DFT results

| Crystal | Space group | Theory | Result |
|---|---|---|---|
| orthorhombic Ca2 P2 Pt1 Rh1 | #26 | r²SCAN | Bader volume averaged over Ca sites 13.2 Å3; Bader volume averaged over Rh sites 22.5 Å3; Bader volume averaged over Pt sites 25.4 Å3; Bader volume averaged over P sites 21.3 Å3 |
| rhombohedral Ca2 Rh1 Zn3 | #166 | r²SCAN | cell volume per atom 19 Å³/atom |